Calculated properties

harmonic transition-state theory on rev-vdW-DF2 run on the reaction Ti(CH3CH(CH3)O)4* → Ti(CH3CH(CH3)O)3* + CH3CH(CH3)O* on Al-terminated γ-TiAl(110) (remark: this method missed its lab check on barriers) finished: log10 kf(200 °C) in s⁻¹ = 5.1, log10 kf(300 °C) in s⁻¹ = 6.6, log10 kf(400 °C) in s⁻¹ = 7.7, base-10 logarithm of the per-site reverse rate constant in s⁻¹ at 300 °C and unit coverages = 5.4, log10 of the reactive sticking coefficient at 300 °C = 0.0
HSE06 on r2SCAN+rVV10 geometries run on Pca2_1 Hf₀.₅Zr₀.₅O₂:Sn with 6.25% Sn on the cation sublattice and 3.12% uncompensated O vacancies on the O sublattice, zero stress, single Hf₁₅Zr₁₅Sn₂O₆₂ SQS, homogeneous polarization switching via the tetragonal phase (remark: the tetragonal structure is distorted) finished: theoretical VBM–CBM gap (at the transition state) = 3.73 eV
PBEsol on r2SCAN geometries run on TiN in Fm-3m, Cu migration by the vacancy mechanism, on N's site, paired with a vacancy of N, rich limits set by the pure elements or spontaneous vacancies, ignoring other compounds (remark: the same calculation in r2SCAN missed its lab check; diffusion in real samples may be far faster) finished: diffusion activation energy at the equilibrium vacancy concentration under Ti-rich conditions = 2.79 eV, diffusion activation energy at the equilibrium vacancy concentration under N-rich conditions = 5.33 eV
PBE0-D3(BJ)//ωB97X-D3(BJ) run on gas-phase GaH₂Cl fragmenting into GaHCl and atomic hydrogen (remark: not checked against measurements) finished: bond dissociation energy (BDE) at 0 K = 3.17 eV
rev-vdW-DF2 run on the reaction SiClCH3* → CH3* + SiCl* on Ni(111) (remark: not checked against measurements) finished: ΔrE for separately adsorbed species = 0.10 eV
a collision-limit estimate on PBE0-D3(BJ) run on gas-phase reaction BEt2 → BEt + Et (remark: not checked against measurements) finished: upper bound on log10(k∞/s⁻¹) at 200 °C = -16.7, upper bound on log10(k∞/s⁻¹) at 300 °C = -10.4, upper bound on log10(k∞/s⁻¹) at 400 °C = -6.0
unimolecular rate theory on ωB97M(2)//PBE0-D3(BJ) run on gaseous BF3, N₂ bath gas at 100 Pa, reactant at 10 Pa (remark: the same calculation in ωB97M-V missed its lab check on main-group rates) finished: log k upper limit (base 10, k in s⁻¹) for total one-step unimolecular decomposition at 100 °C = -84.4, log k upper limit (base 10, k in s⁻¹) for total one-step unimolecular decomposition at 200 °C = -63.8, log k upper limit (base 10, k in s⁻¹) for total one-step unimolecular decomposition at 300 °C = -50.4, log k upper limit (base 10, k in s⁻¹) for total one-step unimolecular decomposition at 400 °C = -41.0
RPBE at r2SCAN's lattice run on alpha-quartz SiO₂, complex of a substitutional As impurity at the Si site and a substitutional N impurity at the O site, C1 geometry, q = +1 finished: bond length r(N–Si) in the defect centre = 1.771 Å
r2SCAN-D4//ωB97X-D3(BJ) run on gas-phase dissociative ionization e⁻ + SnMeCl3 → SnMeCl2⁺ + Cl + 2 e⁻ (remark: not checked against measurements) finished: reaction threshold energy from thermochemistry at 0 K = 11.58 eV
detailed balance with unit sticking on rev-vdW-DF2 run on CH₃Br adspecies on the Si termination of TaSi₂(10-12) (remark: this method missed its lab check on binding energies) finished: log10 k_des (s⁻¹) at 200 °C = 11.1, log10 k_des (s⁻¹) at 300 °C = 11.7, log10 k_des (s⁻¹) at 400 °C = 12.2
rev-vdW-DF2 run on the reaction CH4* → CH3* + H* on Ru(10-11) (remark: this method missed its lab check) finished: forward activation barrier from the adsorbed reactant = 0.56 eV, ETS relative to the gas-phase reactant = 0.38 eV
transition-state theory on r2SCAN+rVV10 run on amorphous hydrogenated silicon carbonitride (a-SiCN:H) containing 21 at.% hydrogen (Si₄₆N₃₂C₂₆H₂₈ model), one He atom, at the bottleneck window of one cell, a ring made up of 10 Si, 6 C and 4 N, centered 1.73 Å from the nearest atom of the guest-free glass, shortest contact r(He···H) = 1.93 Å (remark: not checked against measurements; the glass is a bond-switching model; uncertain by an order of magnitude or more; a real film may be far more permeable) finished: log_10 of the 25 °C dilute-gas permeability through that cell, expressed in mol s⁻¹ m⁻¹ Pa⁻¹ = -16.7, log_10 of the 200 °C dilute-gas permeability through that cell, expressed in mol s⁻¹ m⁻¹ Pa⁻¹ = -15.4, log_10 of the 400 °C dilute-gas permeability through that cell, expressed in mol s⁻¹ m⁻¹ Pa⁻¹ = -14.6